At the r²SCAN+rVV10 level, the band of the bend of SiH bonded to three Si (4 modes per cell) at the reacting site after the step SiH3Cl(g) → SiH3* + Cl* (at two bonded surface atoms (bare Si and bare Si)) on otherwise hydrogen-terminated Si(110) surface (computational cell 1.3 nm² in area) (remark: the product may have lower forms) shows an intensity-weighted band center in the harmonic approximation of 639 cm⁻¹ and a harmonic wavenumber with deuterium substituted for hydrogen of 468 cm⁻¹. At the r²SCAN+rVV10 level, the band of the skeletal bend at N bonded to two C and Hf (mixed with the skeletal bend at Hf bonded to five C, two N and O; one mode per cell) at the reacting site before the step O-H* + O-Hf(C5H5)(NMe2)2* → (O)2Hf(C5H5)(NMe2)* + HNMe2 (earlier: HfCp(NMe2)3 binds at O-H and loses NMe2 as HNMe2) on amorphous SiO2 with 4.1 OH per nm² (1.5 nm² cell) (remark: such values missed their lab check in r2SCAN+rVV10; one small patch, and a learned potential made the glass; less sure, as it couples to atoms that were held) shows a harmonic frequency of 315 cm⁻¹ and a harmonic wavenumber with deuterium substituted for hydrogen of 280 cm⁻¹.